First-principles data

One Kr atom in Ga₂O₃ with an amorphous structure (at one cell's bottleneck, in a ring of 5 Ga and 5 O atoms, centred 1.58 Å from the nearest atom of the undisturbed glass, closest contact Kr to Ga 2.58 Å) was studied in r2SCAN+rVV10 (remark: a learned potential made the glass; bonds of the glass change; a lower path may be missing), where its length of the jump through the saddle point equals 2.5 angstrom, its Δr_max of the glass atoms (initial to final state of the jump) equals 1.0 angstrom, its barrier height of that single hop above the higher of its two minima, at coarser numerical settings equals 0.29 eV and its energy barrier for that single jump from its lower-energy side at coarser settings equals 1.41 eV. Within r2SCAN+rVV10, one N2 molecule in Y₂Si₂O₇ with an amorphous structure (at one cell's bottleneck, in a ring of 2 Y, 3 Si and 5 O atoms, centred 1.71 Å from the nearest atom of the undisturbed glass, closest contact N to O 2.18 Å) (remark: a learned potential made the glass) is found to have a length of the jump through the saddle point of 4.4 angstrom, a Δr_max of the glass atoms (initial to final state of the jump) of 0.6 angstrom, a barrier height of that single hop above the higher of its two minima, at coarser numerical settings of 1.28 eV and an energy barrier for that single jump from its lower-energy side at coarser settings of 1.78 eV. Within r2SCAN+rVV10, one H2 molecule in Sc₂O₃ with an amorphous structure (at one cell's bottleneck, in a ring of 4 Sc and 4 O atoms, centred 1.71 Å from the nearest atom of the undisturbed glass, closest contact H to O 1.76 Å) (remark: a learned potential made the glass; for the intact gas, which may also react with the glass) is found to have a length of the jump through the saddle point of 4.1 angstrom, a Δr_max of the glass atoms (initial to final state of the jump) of 0.8 angstrom, a barrier height of that single hop above the higher of its two minima, at coarser numerical settings of 0.66 eV and an energy barrier for that single jump from its lower-energy side at coarser settings of 1.04 eV. Within r2SCAN+rVV10, one H2O molecule in amorphous Si2N2O (at one cell's bottleneck, in a ring of 6 Si, 4 N and 2 O atoms, centred 1.89 Å from the nearest atom of the undisturbed glass, closest contact H to O 1.29 Å) (remark: a learned potential made the glass; for the intact gas, which may also react with the glass) is found to have a length of the jump through the saddle point of 3.7 angstrom, a Δr_max of the glass atoms (initial to final state of the jump) of 0.2 angstrom, a barrier height of that single hop above the higher of its two minima, at coarser numerical settings of 2.85 eV and an energy barrier for that single jump from its lower-energy side at coarser settings of 3.53 eV. One N2 molecule in Na₂Si₂O₅ with an amorphous structure (at one cell's bottleneck, in a ring of 2 Na, 4 Si and 6 O atoms, centred 2.23 Å from the nearest atom of the undisturbed glass, closest contact N to Na 2.44 Å) was studied in r2SCAN+rVV10 (remark: a learned potential made the glass), where its length of the jump through the saddle point equals 4.7 angstrom, its Δr_max of the glass atoms (initial to final state of the jump) equals 1.2 angstrom, its barrier height of that single hop above the higher of its two minima, at coarser numerical settings equals 0.35 eV and its energy barrier for that single jump from its lower-energy side at coarser settings equals 0.70 eV.